Calculated properties

At the r2SCAN meta-GGA level, Th7Pb (Fm-3m) shows an interband ε_2 at 3 eV of 13 and an interband ε_2 at 5 eV of 7.5. At the r2SCAN meta-GGA level, monoclinic PdBi2 shows a hyperbolic bandwidth of 0.00 eV and an average interband ε₂ between 800 and 2500 nm of 50.